Simulation summary

We ran LAK with a full core hole on r2SCAN geometries on an O atom (neighbours Ga at 1.98 Å (which has 5 O), In at 2.07 Å (4 O), In at 2.08 Å (5 O); 3.18 Å from the defect) at an O vacancy (charge +2; the missing O was bonded to 2 In, 1 Ga and 1 Zn; nearest metals In at 2.3 Å, Zn at 2.5 Å, In at 3.0 Å, Ga at 3.3 Å and Ga at 3.4 Å) in a-InGaZnO4 (cooling rate 270 K/ps) (remark: such values missed their lab check; a learned potential made the glass; includes a lasting rearrangement of the glass) and found that its shift of the onset of the O K-edge absorption (relative to the same atom without the defect) is -0.60 eV and its shift of the centroid of the O K-edge absorption (relative to the same atom without the defect) is 0.16 eV.